First-principles data

Formula; Space group; System; Method; Remark; Result; expt.
YSc2N3; P-3m1; -; LDA; doubtful: it includes the strain energy of another functional's geometry; formation energy from the elements -2.26 eV atom⁻¹; -
Ni3C (trinickel carbide); Pnma; +1.2% strain applied along the [001] axis; r2SCAN; -; mean atomic volume 9.1 Å³ per atom; -
HgF2; Fm-3m; -; PBE+D3(BJ); doubtful; static dielectric constant ε_0 12.3; -
Au3Ga3Sn2; Pmm2; -; PET-OMAD-S (machine-learned potential); -; formation energy from the elements -0.03 eV atom⁻¹; -
GaYN2; P3m1; -; MACE-MPA-0 (machine-learned potential); -; mean atomic volume 15.3 Å³ per atom; -
ThSi (thorium monosilicide); Pm-3m; -; r2SCAN; -; formation energy from the elements -0.38 eV atom⁻¹; ThSi (Pnma): formation enthalpy = -126 kJ/mol (298 K)
ScInN2; R-3m; -1.5% uniaxial strain along [0001]; PBEsol; -; mean atomic volume 11.7 Å³ per atom; -
ordered Ta0.5Nb0.5P; P3m1; -; vdW-DF-C09; -; mean carrier speed at the Fermi energy 2.177 10⁵ m/s; -
KNaGeAs2; Ima2; -; PBEsol; -; calculated E_g (direct) 0.689 eV; -
TiNbTa2Si8; C222; -1.2% biaxial strain in the (010) plane; PBE; -; "distance from titanium to the furthest atom in its first coordination sphere 3.237 angstrom; out-of-plane strain normal to (010) 0.700 %"; -
Mg4Al6O12S; I-43m; lattice parameters set to Cd4Al6O12S values; PW91; doubtful; orientationally averaged effective hole mass (harmonic average) 8.001 m₀; -
gray tin (elemental tin); -; +1.6% strain applied along the [001] axis; PBE; -; "volumetric mass density 5.320 g cm⁻³; mean nearest-neighbour distance 2.888 angstrom; minimum distance from Sn to its nearest neighbors 2.888 angstrom; distance from tin to the furthest atom in its first coordination sphere 2.888 angstrom; mean lateral strain ε_lat -0.534 %"; unstrained Sn (α, Fd-3m): density = 5769 kg/m³ (293 K)